r²SCAN+rVV10 with HSE06 band edges run on ordered In0.75Al0.25Sb (space group P-43m), Mg atom occupying an Al lattice site finished: transition level above valence band (0/-1) = 0.02 eV, transition level below conduction band (0/-1) = 0.81 eV
r2SCAN run on (010) La5O2NS4 surface (space group C2/m), La5O2NS4 termination above La5O2NS4, from the bulk band edges finished: electron affinity = 2.34 eV
r²SCAN with HSE06 band edges run on Ba(PF6)F (space group P-1), Y atom occupying a Ba lattice site finished: transition level above valence band (+1/-1) = 5.52 eV, transition level below conduction band (+1/-1) = 3.16 eV
r2SCAN run on (010) olivine-type CaYGaO4 surface, half a plane of Ca termination above O finished: surface energy = 1.36 J/m2
r2SCAN run on (110) MgGe2O5 surface (space group P-1), O termination above O, O and O, from the bulk band edges finished: ionization energy = 7.97 eV
r2SCAN run on monoclinic ZrO2 (space group P21/c), Cl on O's site next to N on O's site (remark: Cl_O–N_O(+6) may not be converged) finished: binding energy (positive if they attract) (Cl_O(+1) + N_O(+5) → Cl_O–N_O(+6)) = 0.08 eV
r²SCAN with HSE06 band edges run on C-type scandia, Mg atom occupying a Sc lattice site, 24d site (0.29, 0, 0.25) finished: unpaired electrons (charge +1) = 0.00, unpaired electrons (charge 0) = 1, unpaired electrons (charge -1) = 0.00
r²SCAN+rVV10 run on Mg3Se2S (space group Cc), (010) surface, ending in Mg2SeS over Mg2Se2 finished: outer atoms move out from slab middle (Se) = 0.17 Å, outer atoms move out from slab middle (Mg) = -0.37 Å, outer atoms move out from slab middle (S) = 0.05 Å
r2SCAN run on (021) ordered In0.125Ga0.875N surface (space group Cm), Ga4N3 termination above N and, on the other side, InGa3N4 termination above N finished: mean surface energy = 1.72 J/m², filled surface states above valence top = 0.23 eV, empty surface states below conduction bottom = 0.21 eV, mean tensile surface stress averaged over directions = -1.1 N/m
r²SCAN+rVV10 run on potassium hexachlorocadmate (K4CdCl6) (space group R-3c), (10-11) surface plane, K termination above Cl and, on the other side, Cl termination above 2 K finished: mean surface energy = 0.33 J/m², filled surface states above valence top = 0.28 eV, mean tensile surface stress averaged over directions = 0.1 N/m
r²SCAN with HSE06 band edges run on CaAl2O4 (space group P21/c), interstitial H, in the growth that favours it most finished: formation energy with Fermi level at valence band top (charge +1) = -2.19 eV, formation energy with Fermi level at valence band top (charge 0) = 3.08 eV, formation energy with Fermi level at valence band top (charge -1) = 6.48 eV
r²SCAN+U run on (110) MnSnGeO6 surface (space group P42nm), 2 O termination above O, from the bulk band edges finished: electron affinity = 6.10 eV
HSE06 run on wurtzite gallium(III) nitride, Se atom occupying a N lattice site (remark: further charges may be stable) finished: transition level below conduction band (+1/0) = 0.03 eV
r²SCAN with HSE06 band edges run on Ge(SeO3)2 (space group P21/c), N atom occupying an O lattice site, 4e site at (0.28, 0.16, 0.98), most favorable growth conditions for the defect finished: formation energy with Fermi level in mid gap = 3.83 eV
HSE06 run on (1-11) BiAuCl6 surface (space group P-1), Cl termination above half a plane of Au and 3 Cl, from the bulk band edges finished: ionization energy = 8.67 eV
r2SCAN run on (120) SrCu3O4 surface (space group Cmmm), SrCu3O4 termination above SrCu3O4 finished: empty surface states below conduction bottom = 0.29 eV, tensile surface stress averaged over directions = 2.7 N/m
HSE06 run on carbon (C) (space group Fd-3m), diffusion of the Sb_C-Va_C complex, diamond-cubic, charge state -1 (remark: r2SCAN's barrier changed by -0.91 eV from the smaller supercell to the larger, so it may not be converged in the cell's size) finished: migration barrier (in all three dimensions) = 10.29 eV, top of the highest hop in which the guest moves = 10.29 eV
r²SCAN with HSE06 band edges run on Ba2TmNbO6 (space group Fm-3m), K atom occupying a Ba lattice site finished: emission width at 300 K (electron capture at charge 0) = 0.69 eV
HSE06 run on (110) AgAlTeS surface (space group Cc), S termination above Al, from the bulk band edges finished: electron affinity = 3.74 eV
HSE06 run on wurtzite gallium(III) arsenide, C atom occupying an As lattice site finished: transition level above valence band (0/-1) = 0.04 eV, transition level below conduction band (0/-1) = 1.31 eV; vs expt.: GaAs (F-43m): defect level above the valence band 0.03 eV (for C, shallow acceptor, C on As site); GaAs (phase not stated): defect level above the valence band 26 meV (for C, 5 K, shallow acceptor, free-to-bound photoluminescence)
r²SCAN+rVV10 with HSE06 band edges run on RbYS2 (space group R-3m), Zr atom occupying an Y lattice site (remark: further charges may be stable) finished: zero phonon line (hole capture at charge 0) = 2.51 eV, relaxation energy (hole capture at charge 0) = 0.37 eV, mean phonon energy (hole capture at charge 0) = 35 meV, lower bound on the Huang Rhys factor (hole capture at charge 0) = 10.6, classical barrier to nonradiative capture (hole capture at charge 0) = 3.12 eV, emission peak if radiative (hole capture at charge 0) = 2.14 eV
HSE06 run on cubic indium(III) phosphide (space group F-43m), Se atom occupying a P lattice site adjacent to a S atom occupying a P lattice site finished: binding energy (positive if they attract) (Fermi level at the valence band's top) = -0.28 eV, binding energy (positive if they attract) (Fermi level at mid-gap) = -0.28 eV, binding energy (positive if they attract) (Fermi level at the conduction band's bottom) = -0.28 eV, binding energy (positive if they attract) (between neutral defects) = -0.28 eV
HSE06 run on ordered Mg0.5Zn0.5S (space group P-4m2), Mn atom occupying a Mg lattice site finished: transition level above valence band (+1/0) = 0.13 eV, transition level below conduction band (+1/0) = 3.68 eV
HSE06 run on Gd0.333Y2.667GaO6 (space group Cmc21), random alloy finished: calculated band gap = 5.40 eV